{"compound": "Sb2Te3", "space_group": "C2/m", "system": "(001) surface, ending in 2 Te over Sb, from the bulk band edges", "method": "DFT-HSE06", "IP [eV]": 4.98}
{"compound": "B2AsP (110) surface", "space_group": "No. 115", "system": "outermost layer a half-occupied layer of B, subsurface AsP, from the bulk band edges", "method": "DFT-HSE06", "IP [eV]": 4.99}
{"compound": "copper(I) chromite (11-20) surface", "space_group": "No. 194", "system": "outermost layer CuCrO2, subsurface CuCrO2, from the bulk band edges", "method": "r2SCAN+U", "IP [eV]": 4.74}
{"compound": "ZnSiAsP", "space_group": "Cc", "system": "(010) surface, ending in SiP over ZnAs, from the bulk band edges", "method": "DFT-r2SCAN", "IP [eV]": 5.38}
{"compound": "CaRu2O6 (0001) surface", "space_group": "No. 162", "system": "outermost layer a half-occupied layer of Ca, subsurface 3 O, from the bulk band edges", "method": "DFT-r2SCAN", "IP [eV]": 6.64}
{"compound": "CuNbF6 (110) surface", "space_group": "No. 225", "system": "outermost layer 2 F, subsurface CuNbF2, from the bulk band edges", "method": "DFT-HSE06", "IP [eV]": 6.18}
{"compound": "Ag2HgSnTe3S (010) surface", "space_group": "No. 8", "system": "outermost layer Te, subsurface Ag, from the bulk band edges", "method": "r2SCAN+rVV10", "IP [eV]": 5.47}
{"compound": "Ba2GeTe2Se2 (10-1) surface", "space_group": "No. 11", "system": "outermost layer Ba, subsurface Te, from the bulk band edges", "method": "r2SCAN+rVV10", "IP [eV]": 4.22}